Calculated properties

compound	functional	shortest nearest-neighbour distance across the interface [Å]	interface dipole barrier [eV]
Fm-3m Au(100) on Fm-3m SnTe(100), fit 4	r²SCAN+rVV10	2.68	0.819
film of CrB (010) on CuGaO<sub>2</sub> (01-12)	r²SCAN+rVV10	1.97	-0.0341